Computed values

[DFT-PBEsol] ScInAl2O6 (space group P-3m1): lattice parameter a = 3.240 Å, unit-cell parameter c = 11.70 Å, mass per unit volume = 4.836 g cm⁻³, mean NN distance = 1.925 Å, closest atom–atom distance = 1.860 Å
[PET-MAD-S 1.6 (machine-learned potential)] BiPO4 (space group Cmcm), (001) surface, 10.8 Å film: surface energy γ = 0.41 J/m^2
[DFT-r2SCAN] CuSrSb (space group P6₃/mmc), sulfur substituting for antimony, 1-in-8 replacement: lattice parameter a = 4.452 Å, unit-cell parameter c = 8.940 Å, average distance from the impurity site to the 3 nearest atoms = 2.485 Å, per-atom volume change ΔV/V_0 = -2.215 %
[r2SCAN+D3(BJ)] SrCaO₄ (space group I422), (100) surface plane, 12.1 Å thick film: surface energy γ = 1.27 J/m^2
[DFT-PBE] sphalerite-type CdSe, (110) surface plane, 11.0 Å thick film: E_vac − E_CBM = 4.47 eV [observed: CdSe (hexagonal, P63mc): electron affinity = 4.95 eV]
[DFT-PBE] PbSbAsO6 (space group P312), (11-20) surface, 10.4 Å film: ionization energy = 7.20 eV
[DFT-PBE] fcc Ca (space group Fm-3m), (110) surface, 17.4 Å film (remark: doubtful: it includes the strain energy of another functional's geometry): surface energy γ = 0.56 J/m^2
[DFT-r2SCAN] 2H-SiC (space group P6₃mc), (101̄0) surface plane, H-terminated 5.4 Å slab: centre-to-centre vertical distance between the film's highest and lowest atoms other than hydrogen = 3.503 Å, d_min (non-H atoms only) = 1.869 Å
[AM05] NiCo₂Fe₃ (space group P4/mmm): N(E) within ~0.4 eV of E_F = 1.066 states/eV per atom, spin polarization near E_F = -70.66 %, largest local spin magnetic moment μ_spin = 2.744 μ_B
[PBE+D3(BJ)] BiSbSeTe₂ (space group R3m), phosphorus substituting for selenium, 1-in-7 replacement: substitution energy E_sub = 1.36 eV
[MACE-MPA-0 (machine-learned potential)] CrNaSe₂ (space group R3̄m), (112̄0) surface plane, 5.5 Å thick film: surface energy γ = 0.61 J/m^2
[DFT-r2SCAN] Al₃As₂P (space group Cmc2₁): directionally averaged hole effective mass (harmonic mean) = 0.365 m0
[DFT-PBEsol] CoVSb (space group F4̄3m), neutral antimony vacancy, 24-atom supercell (remark: doubtful): N(E) within ~0.4 eV of E_F = 0.737 states/eV per atom, spin polarization near E_F = 40.93 %
[SevenNet-0 (machine-learned potential)] CrWSi₄ (space group Cmmm), (100) surface plane, 4.4 Å thick film: surface energy γ = 1.34 J/m^2
[PET-MAD-S 1.6 (machine-learned potential)] Al₄CuPt (space group R3̄m), (112̄0) surface plane, 4.1 Å thick film: surface energy γ = 1.45 J/m^2
[DFT-PBEsol] NiY, (001) film, around 11 angstroms thick, outermost nickel swapped out for aluminum: workfunction = 3.52 eV
[DFT-r2SCAN] Zn₂Ge₂As₃P (space group C2): mean As–neighbor distance (4 nearest neighbors) = 2.443 Å, mean P–neighbor distance (4 nearest neighbors) = 2.357 Å
[DFT-PBE] MoWSeTe₃ (space group P3m1), neutral molybdenum vacancy, 24-atom supercell: calculated occupied-unoccupied gap = 0.000 eV
[PET-OMat-S (machine-learned potential)] SnGeSi₂C₄ (space group Pm): mixing energy relative to SnSiC₂ and GeSiC₂ in the R3m structure = 21.99 meV/atom
[MACE-MPA-0 (machine-learned potential)] In₂ScGaO₆ (space group R3): V/N = 12.1 Å³ per atom
[DFT-PBEsol] Zr₂Hf₂CN₃ (space group Imm2), neutral nitrogen vacancy (site 1 of 3), 32-atom supercell: mean outward displacement of first-shell atoms from the defect site = 0.064 Å, displacement d_max of the most displaced host atom = 0.085 Å
[SCAN] GaAlNP (space group Pmn2₁) (remark: doubtful: it includes the strain energy of another functional's geometry): mixing energy relative to Ga₂NP and Al₂NP in the Pmn21 structure = 69.15 meV/atom
[DFT-PBE] Ta4NbVC2N4 (space group P3m1): N(E) within ~0.4 eV of E_F = 0.428 states/eV per atom
[PET-OMat-S (machine-learned potential)] GeSiC₂ (space group P4̄m2), gallium substituting for germanium, 1-in-8 replacement: substitution energy E_sub = 0.78 eV